Crystal & Symmetry & Case & Functional & Remark & Result \\
\hline
gadolinium(III) fluoride (100) & Pnma & 9.8 Å film & DFT-HSE06 & - & magnetic moment per atom 1.75 μB per atom \\
NbVO5 (010) & P2_1/m & 9.2 Å film & HISS & - & conduction band minimum below the vacuum level 4.47 eV \\
CaCr2B6 & Immm & Mo substituting for Cr, 1 in 6 & MS1 & - & mean density of states in a window of roughly ±0.4 eV centred on E_F 0.391 states/eV per atom \\
LaInZnTe2Se & Pm & - & DFT-PBEsol & - & volume per atom 32.1 A^3/atom \\
W2Cu5Pt7Ni2 & I-42m & - & MACE-MPA-0 (machine-learned potential) & - & formation energy -0.09 eV per atom \\
Cs2U2O7 & C2/m & neutral O vacancy (3-fold site), 33-atom cell & DFT-PBEsol & - & maximum local spin moment 0.287 Bohr magnetons \\
PtTe & - & thin (101)-oriented layer, about 14 Å thick, with S for the outermost Te & DFT-PBEsol & - & E_vac − E_VBM 5.33 eV \\
CaSb3 & C2/m & - & HISS & - & mean density of states in a window of roughly ±0.4 eV centred on E_F 0.102 states/eV per atom \\
Heusler FeCo2Ge & - & As substitutional on Co, 1 in 16 & DFT-r2SCAN & - & substitution energy 3.63 eV \\
TiSnPt2Se8 & P-1 & Nb substitutional on Pt, 1 in 4 & MS-B86bl & doubtful: it includes the strain energy of another functional's geometry & substitution energy -0.58 eV \\
Mg3Rh2Zn4 & C2/m & - & DFT-PBEsol & - & incompressibility 103 GPa \\
orthorhombic ruthenium diboride & - & Lu substitutional on Ru, 1 in 8 & DFT-HSE06 & - & mean density of states in a window of roughly ±0.4 eV centred on E_F 0.189 states/eV per atom \\
Mn3Co2 (001) & C2/c & 8.7 Å film & optPBE-vdW & doubtful: it includes the strain energy of another functional's geometry & surface energy σ 3.15 J/m2 \\
Ag4Al3 & - & thin (100)-oriented layer, about 11 Å thick ({211} on the underlying cubic axes) & DFT-HSE06 & doubtful & mean density of states in a window of roughly ±0.2 eV centred on E_F 0.372 states/eV per atom \\
AuAg5Te8 & I-4 & - & DFT-r2SCAN & - & unit cell dimension a 9.470 Å; c lattice constant 9.450 Å \\
SrRhNiSb2 & P4/nmm & - & HLE17 & - & mean density of states in a window of roughly ±0.2 eV centred on E_F 0.678 states/eV per atom \\
Ta4AuSiC2 & P-6m2 & - & DFT-r2SCAN & - & unit cell dimension a 3.202 Å; c lattice constant 12.86 Å; density ρ 14.15 g/cm³; ⟨d_NN⟩ 2.327 Å; smallest interatomic separation 2.170 Å \\
TiW2 & I4/mmm & - & DFT-PBEsol & - & volume per atom 15.6 A^3/atom \\
copper(I) dicyanamide & Cmcm & Pt substitutional on Cu, 1 in 6 & r²SCAN+D3(BJ) & doubtful: the moment doesn't fit the electron count, so bands are partly filled on this k-mesh & net spin magnetic moment per cell 0.875 Bohr magnetons; maximum local spin moment 0.351 Bohr magnetons \\
Cu12AlSn3 & P-6m2 & - & DFT-PBEsol & - & mean density of states in a window of roughly ±0.4 eV centred on E_F 0.295 states/eV per atom \\
cesium nonachlorodibismuthate & P321 & Pb substitutional on Bi, 1 in 4 & DFT-r2SCAN & - & substitution energy 0.81 eV \\
ULa2O6 (11-20) & P-3m1 & 3.9 Å film & r²SCAN+rVV10 & - & E_vac − E_VBM 5.37 eV \\
α-lanthanum metaborate & - & Al substitutional on B (3-fold site), 1 in 12 & r²SCAN+D4 & - & calculated largest gap near E_F 5.315 eV; calculated gap between the highest occupied and lowest unoccupied levels 5.315 eV \\
SrCa2Al (110) & P4mm & 10.9 Å film & DFT-r2SCAN & - & ⟨d_NN⟩ 3.349 Å; film thickness measured between the outermost atomic centers 8.623 Å; smallest interatomic separation 3.106 Å \\
Cd3Hg4ZnTe8 & Pm & neutral Cd vacancy (site 2 of 3), 32-atom cell & DFT-HSE06 & - & calculated largest gap near E_F 0.630 eV; calculated gap between the highest occupied and lowest unoccupied levels 0.000 eV \\
Pt2Te3 & R-3c & neutral Pt vacancy, 30-atom cell & DFT-HSE06 & - & mean density of states in a window of roughly ±0.4 eV centred on E_F 0.379 states/eV per atom \\
LaIr & P6_3/mmc & - & vdW-DF-cx & - & calculated electronic band gap 0.00 eV \\
W3MoSe4Te4 & P-6m2 & neutral Mo antisite on the W site (next to 3 Se and 3 Te), 48-atom cell & r²SCAN+rVV10 & - & mean radial shift ⟨Δr⟩ of the defect's first neighbours (negative if inward) 0.000 Å; maximum host-atom displacement Δr_max 0.009 Å \\
B4P3Sb & Amm2 & neutral F interstitial, 64-atom cell, from the pure elements & DFT-HSE06 & doubtful: it includes the strain energy of another functional's geometry & E_f 1.00 eV \\
ZnHg3SSeTe2 & Fmm2 & - & DFT-r2SCAN & - & enthalpy of mixing ΔH_mix from the P-4m2 end members Zn4SSeTe2 and Hg4SSeTe2 3.096 meV/atom \\
Sn4PSe3 & I4/mmm & - & PET-MAD-S 1.6 (machine-learned potential) & - & formation energy -0.29 eV per atom \\
Hf4Ti2CN5 & P3m1 & neutral N-on-C antisite, 48-atom cell, from the pure elements & SOGGA & - & E_f -2.03 eV \\